{"compound": "amorphous gallium-zinc oxide (1:2 Ga:Zn)", "system": "Zn atom (bonded to 4 O at 1.92 to 2.08 Å), defect-free, melt-quenched sample 3", "method": "LAK on r2SCAN geometries", "remark": "such values missed their lab check; a learned potential made the glass", "quadrupole coupling C_Q of ⁶⁷Zn [MHz]": 20.5}
{"compound": "gas-phase abstraction reaction of O atoms with Ta(CH3O)5 to give Ta(CH3O)4(HCHO) and OH", "method": "PBE0-D3(BJ)//ωB97X-D3(BJ)", "remark": "the same calculation in ωB97M-V missed its lab check on transition metals' reaction enthalpies", "reaction enthalpy at 298 K [kJ/mol]": -47.4}
{"compound": "In-Ga-Zn oxide (amorphous, 2:3:1 metal atomic ratio)", "system": "Ga atom (with a share of the trapped electrons; neighbours O at 1.91, 1.92 and 1.93 Å; nearest metal Ga at 2.47 Å; 2.02 Å from the defect) at an O vacancy (charge 0; the missing O was bonded to 2 Ga and 1 Zn; nearest metals Ga at 0.9 Å, Ga at 2.0 Å, Zn at 2.2 Å, Zn at 2.9 Å and Ga at 3.2 Å)", "method": "DFT (r2SCAN)", "remark": "a learned potential made the glass; includes a lasting rearrangement of the glass", "gain of s electrons in the atom's sphere (relative to the same atom without the defect)": 0.10}
{"compound": "polar o-phase (Pca21) ZrO2 (101) film with 8 layers of metal ions and vacuum on both sides", "system": "polar c direction, ε∥ = -1.5% (biaxial), both faces bare", "method": "r2SCAN on r2SCAN+rVV10 geometries", "remark": "not checked against measurements", "energy of the equally strained crystal that it was cut from relative to the bulk monoclinic (P21/c) phase without strain [meV per cation]": 73.8}
{"compound": "BAs", "space_group": "F-43m", "system": "in compression along [111], other stresses relaxed", "method": "DFT (r2SCAN)", "true compressive stress (at 12% compressive strain) [GPa]": 50.6, "true compressive stress (at 14% compressive strain) [GPa]": 59.9, "true compressive stress (at 16% compressive strain) [GPa]": 69.1, "true compressive stress (at 18% compressive strain) [GPa]": 78.0, "true compressive stress (at 20% compressive strain) [GPa]": 86.3, "true compressive stress (at 22% compressive strain) [GPa]": 93.3}
{"compound": "BAs (F-43m) with Ge on 6.25% of the As sites (2.3×10²¹ cm⁻³)", "system": "periodic array of neutral dopants, at the undoped r2SCAN lattice, no spin-orbit coupling", "method": "DFT (r2SCAN)", "remark": "not checked against measurements", "band velocity relative to the undoped band's (corrected for the array's band folding, at the Fermi surface)": 0.99, "spectral weight kept by the unfolded band (at the Fermi surface) [%]": 85, "share of the band on Ge (at the Fermi surface) [%]": 9.1, "share of the band on the replaced atom before doping (at the Fermi surface) [%]": 3.5}
{"compound": "amorphous SiO2 with 4.1 OH per nm²", "system": "band of the bend of OH bonded to Si (mixed with the motion of the slab's own bonds; the lower in wavenumber of 2 such; one mode per cell) at the reacting site before the step O-H* + Si(nPr)Cl3 → O-Si(nPr)Cl2* + HCl, 1.5 nm² cell", "method": "DFT-PBEsol", "remark": "not checked against measurements; one small patch, and a learned potential made the glass; less sure, as it couples to atoms that were held", "infrared intensity (per cell, field normal to the surface) [km/mol]": 21}
{"compound": "regular Si-O bond near the interface of monoclinic HfO2(001) on amorphous SiO2", "system": "0.6 Å into the amorphous SiO2 from interface 1, total charge 0, reaction: Si-O + NH3 → Si-NH2 + H-O", "method": "RPBE", "remark": "one path at one site in one model; the bonds that change differ from those named; more than one step, with one saddle converged; not checked against measurements", "forward barrier [eV]": 1.70, "reverse barrier [eV]": 1.41}
{"compound": "fluorinated monoclinic HfO2(-111), with 18.3 F per nm²", "system": "reaction Hf(acnac)3* + F* → Hf vacancy + HfF(acnac)3(g) (acnac = 4-iminopent-2-en-2-olate) at a top Hf atom (originally bonded to 6 F; already out on the surface, 6.3 Å from its lattice site), in a rebuilt form of the surface, 1.31 nm² cell", "method": "HSE06-D3(BJ)//r2SCAN+rVV10", "remark": "not checked against measurements; crowded by its periodic images; includes a rearrangement of the surface; the surface has many rebuilt forms, and lower ones may exist; the surface is metastable, as it has a lower form", "desorption energy of the etch product [eV]": 4.02}
{"compound": "hydroxylated rutile SnO2(110), with 4.7 terminal OH and 4.7 bridging OH per nm²", "system": "reaction OH* + EtOH → OEt* + H2O (surface group's replacement), 1.29 nm² cell", "method": "r2SCAN+rVV10", "remark": "not checked against measurements; a lower path may exist; sensitive to the slab's thickness", "activation barrier (from the adsorbed state) [eV]": 0.96, "transition-state energy (relative to the separated reactants) [eV]": 0.23, "reverse barrier (from the adsorbed products) [eV]": 0.80}
{"compound": "fluorinated monoclinic HfO2(-111), with 18.3 F per nm², after adding 6.1 HF per nm²", "system": "one impact of a neutral 50 eV Ar atom, normal incidence, impact line 1.12 Å from a H atom 2.2 Å below the top and 0.58 Å from an O atom 2.9 Å below the top, slab at 0 K", "method": "RPBE molecular dynamics", "remark": "not checked against measurements; one trajectory, not a mean", "number of the slab's bonds left broken (between the atoms that remain, after relaxing)": 12, "number of new bonds in the slab (between the atoms that remain, after relaxing)": 9}
{"compound": "a single Mg adatom on Ti(0001)", "method": "transition-state theory on PBEsol", "remark": "the same calculation in r2SCAN+rVV10 missed its lab check on barriers; the program warned about an electronic state; only a scale, as the barrier is under 3 kT", "rate per path of hopping in the easiest direction (25 °C) [s⁻¹]": 2.5e+11, "rate per path of hopping in the easiest direction (100 °C) [s⁻¹]": 3.1e+11, "rate per path of hopping in the easiest direction (250 °C) [s⁻¹]": 4.1e+11, "rate per path of hopping in the easiest direction (400 °C) [s⁻¹]": 4.8e+11}
{"compound": "the reaction Al(CH3)3Cl* → Al(CH3)2Cl* + CH3* on Al-terminated D023-ZrAl3(110)", "method": "harmonic transition-state theory on r2SCAN+rVV10//rev-vdW-DF2", "remark": "the same calculation in rev-vdW-DF2 missed its lab check on barriers", "log10 of the forward rate constant in s⁻¹ (200 °C)": 8.1, "log10 of the forward rate constant in s⁻¹ (300 °C)": 8.9, "log10 of the forward rate constant in s⁻¹ (400 °C)": 9.5, "log10 of the backward rate constant in s⁻¹ (300 °C, per site at unit coverages)": 2.7}
{"compound": "gaseous HfI(NMe2)2", "system": "name: bis(dimethylamido)iodohafnium", "method": "G0W0@ωB97X-D3(BJ)//ωB97X-D3(BJ)", "remark": "not checked against measurements", "binding energy of occupied level 13 (counted from the highest, with levels of like energy grouped) [eV]": 16.2, "binding energy of occupied level 14 (counted from the highest, with levels of like energy grouped) [eV]": 20.1, "binding energy of occupied level 15 (counted from the highest, with levels of like energy grouped) [eV]": 20.2, "binding energy of occupied level 16 (counted from the highest, with levels of like energy grouped) [eV]": 23.1, "binding energy of occupied level 17 (counted from the highest, with levels of like energy grouped) [eV]": 27.3, "binding energy of occupied level 18 (counted from the highest, with levels of like energy grouped) [eV]": 39.1}
{"compound": "elementary step Ni(CH2CHCH2)2* → Ni(CH2CHCH2)* + CH2CHCH2* on NiAl(110) (Al/Ni termination) precovered with 6.4 CH3 per nm²", "system": "supercell area of 0.94 nm²", "method": "optB88-vdW//rev-vdW-DF2", "remark": "the same calculation in rev-vdW-DF2 missed its lab check on clean surfaces' barriers; the barrier may be far too high, as the path may not begin at the reactant's lowest pose; the layer rearranges into a higher form than its reference, and a lower one may exist; it binds differently on the clean surface", "energy of the transition state less that on the clean surface, both relative to the gas [eV]": 1.41}
{"compound": "2H-aluminium nitride", "system": "Mg_{Al}–Mg_{Al}, charge +1, spin 3/2, about C1 symmetry, nucleus: Al with 4 N at 1.86 to 1.91 Å, 3.74 Å from the atom with the most spin", "method": "PBEsol on HSE06 geometries", "remark": "not a gapped ground state in this method; the isotropic part lacks core polarization", "isotropic ²⁷Al hyperfine coupling a [MHz]": -5.98, "axial ²⁷Al hyperfine coupling b (A∥ = a + 2b) [MHz]": 0.37}
{"compound": "initially bare 4H-SiC(11-20) after adsorption of 14.9 O per nm²", "system": "reaction H2O(g) → O(surface) + H2(g), 1.07 nm² supercell", "method": "r2SCAN+rVV10", "remark": "this method missed its lab check on metals; a lower structure may exist; a rebuilt layer, which a real surface needn't reach", "mean reaction energy (from zero up to this coverage) [eV]": -1.50}
{"compound": "TiF4 + In(CH3)3 → Ti(CH3)F3 + In(CH3)2F (gas-phase ligand exchange)", "method": "transition-state theory with Eckart tunneling on ωB97M-V//ωB97X-D3(BJ)", "remark": "not checked against measurements; a lower saddle may exist; overstated, as the saddle lies below the reactants", "log10 of the rate constant in cm³ molecule⁻¹ s⁻¹ (100 °C, high-pressure limit)": -18.2, "log10 of the rate constant in cm³ molecule⁻¹ s⁻¹ (200 °C, high-pressure limit)": -16.3, "log10 of the rate constant in cm³ molecule⁻¹ s⁻¹ (300 °C, high-pressure limit)": -15.6, "log10 of the rate constant in cm³ molecule⁻¹ s⁻¹ (400 °C, high-pressure limit)": -15.5}
{"compound": "wurtzite gallium mononitride", "system": "Fe_{Ga}–Mg_{Ga}, charge q = 0, electron spin 2, symmetry ≈ Cs", "method": "PBEsol on HSE06 geometries", "net spin on all the Fe atoms [electrons]": 3.19, "net spin on all the Ga atoms [electrons]": 0.17, "net spin on all the Mg atoms [electrons]": 0.00, "net spin on all the N atoms [electrons]": 0.63}
{"compound": "w-Al0.67Sc0.33N(0001) capacitor (Ni(111) electrodes, shorted, V = 0)", "system": "film: 8 cation layers, single domain, alloy ordering: zigzag minority-cation chains, electrodes: FCC Ni strained to film, interfaces: abrupt", "method": "RPBE on r2SCAN+rVV10 geometries", "remark": "the same calculation in HSE06 missed its lab check", "electron barrier (interface that the polarization points away from) [eV]": 1.38, "electron barrier (interface that the polarization points toward) [eV]": 1.48, "hole barrier (interface that the polarization points away from) [eV]": 1.58, "hole barrier (interface that the polarization points toward) [eV]": 1.47}
{"compound": "diamond cubic Si", "space_group": "Fd-3m", "system": "N on Si's site next to interstitial C, net spin 1 μB at charge 0 and 0 μB at charge -1", "method": "DD-r2SCAN", "remark": "such values missed their lab check", "emission width at 0 K (hole capture at charge -1) [eV]": 0.17}
{"compound": "hydroxylated hexagonal La2O3(0001), with 10.0 OH per nm²", "system": "band of the bend of OH bonded to three La (the 4th highest in wavenumber of 4 such; one mode per cell) at the reacting site before the step O-H* + HfCl4 → O-HfCl3* + HCl, 1.2 nm² cell", "method": "DFT-PBEsol", "remark": "such values missed their lab check in r2SCAN+rVV10; one of several forms of this termination", "harmonic wavenumber [cm-1]": 514}
{"compound": "low-density amorphous InGaZnO4 (5.24 g/cm³)", "system": "O atom (neighbours Zn at 2.00 Å (which has 4 O), In at 2.04 Å (4 O), In at 2.08 Å (5 O)), melt-quench model no. 8, without defects, 1 eV smearing, energy calibration from the experimental ZnO peak position", "method": "r2SCAN with a full core hole", "remark": "such values missed their lab check; a learned potential made the glass", "onset of the O K-edge absorption (where the cross-section reaches 0.25 Mb) [eV]": 530.98, "centroid of the O K-edge absorption (over 528 to 548 eV) [eV]": 538.33, "peak energy of the O K-edge absorption (1st of 3 peaks) [eV]": 532.7, "peak energy of the O K-edge absorption (2nd of 3 peaks) [eV]": 534.4, "peak energy of the O K-edge absorption (3rd of 3 peaks) [eV]": 539.5}
{"compound": "elementary step HCOOH* → COOH* + H* on F-covered Mo(321) with 10.8 preadsorbed F atoms per nm²", "system": "supercell area of 1.11 nm²", "method": "harmonic transition-state theory on rev-vdW-DF2", "remark": "this method missed its lab check on clean surfaces' barriers; the layer rearranges into a higher form than its reference, and a lower one may exist", "log10 of the backward rate constant in s⁻¹ (300 °C, per site at unit coverages)": 6.6}